monoclinic BiCa₂I (C2/m) | r2SCAN+rVV10 | theoretical VBM–CBM gap 1.3 eV
hexagonal BePtSr (P6₃/mmc) | r²SCAN | ΔHf -0.7 eV atom⁻¹
Nb-doped WSe₂ (10^20.6 cm⁻³) grown at 1100 °C with an anion share of 0.5 | HSE06 defect energies in mass action (remark: an upper limit) | log₁₀ of the charge carried by compensating defects in e per cm³ 12
orthorhombic indium oxide bromide (Pmmn) | vdW-DF-cx | volume per atom 22 Å³/atom